DFT results

Calculations on monoclinic Fe2BSb (space group P2_1) ((001) in-plane biaxial strain of +2.25%, no out-of-plane cell relaxation) with PBE (remark: doubtful) yield a strain energy per atom of 10.77 meV atom⁻¹. Calculations on cubic MgZrF6 (space group Fm-3m) (10 GPa) with SevenNet-0+D3(BJ) (machine-learned potential) yield a cell volume per atom of 14.9 A^3/atom. With Stillinger-Weber (force field), we obtain for trigonal ordered CdS0.5Se0.5 (space group P3m1) (+3% isotropic strain within the (11-20) plane) a softest optical mode frequency at q = 0 (negative if unstable) of 81.65 cm^-1. Calculations on Sc2Ge2O7 (space group Fd-3m) (-0.8% biaxial strain in the (111) plane) with rigid-ion Morse (force field) yield a cell volume per atom of 10.3 A^3/atom.